{"formula": "GeHfSiN4", "sg": "P21/m, monoclinic", "xc": "DFT (PBEsol)", "remark": "doubtful: the cell and its end members may not have kept one structure", "excess enthalpy over a mechanical mixture of P21/m GeSi2N4 and P21/m GeHf2N4 [meV/atom]": 55.32}